First-principles data

Crystal, Space group, System, Method, Remark, Result, experimental value
ScInN2, "C2/m, monoclinic", -, WC, doubtful: it includes the strain energy of another functional's geometry, E_f -1.15 eV atom⁻¹, -
NaHSe, "P21/m, monoclinic", -, DFT (LDA), -, E_f -0.63 eV atom⁻¹, NaHSe (phase not stated): formation enthalpy -27.8 kcal/mol (298 K)
LiYPtSn, "F-43m, cubic", -, DFT-PBEsol, -, hole conductivity effective mass (directional harmonic mean) 0.267 m_e; Voigt–Reuss–Hill shear modulus 57.20 GPa; VRH Young's modulus 145.3 GPa; c11 155.5 GPa; c12 79.96 GPa, -
ZrTiSn2C4, "P3m1, trigonal", -, DFT-PBEsol, without LO-TO splitting, highest phonon wavenumber at q = 0 (without LO–TO splitting) 719 1/cm, -
CuRh3Al4, "Im-3m, cubic", -, DFT-HSE06, doubtful: the cell and its end members may not have kept one structure, alloy formation enthalpy from the Pm-3m parent compounds RhAl and CuAl 12.77 meV/atom, -
PtAg2, I4/mmm, -, rMS-RPBEl, -, density of electronic states g(E) within roughly 0.2 eV on either side of the Fermi level 0.407 states/eV per atom; average Fermi velocity 8.332 10⁵ m/s, -
MgHgSi2Sb4, "I-4, tetragonal", -, PET-OMAD-S (machine-learned potential), without LO-TO splitting, highest phonon wavenumber at q = 0 (without LO–TO splitting) 328 1/cm, -
AlBN2, R3m, +0.8% uniaxial strain along [0001], HSE06+BSE, -, refractive index at 589 nm including excitonic effects 2.276, -